First-principles data

Pd₃Bi₂S₂ (I2₁3) (r2SCAN-optimized geometry) was studied in r2SCAN + Boltzmann transport with a constant mean free path (remark: this method missed its lab check), where its apparent carrier concentration from the magnitude of the mean Hall coefficient at 295 K equals 1.29 ×10²² cm⁻³ and its Hall-effect mobility at 295 K per nm of carrier mean free path equals 1.64 cm² V⁻¹ s⁻¹. A free-standing 1.73 nm thick (100) film of Co (Fm-3m) (10 atomic layers) was studied in RPBE on rescaled PBEsol geometries (remark: this method missed its lab check on elements' work functions), where its work function Φ equals 4.37 eV.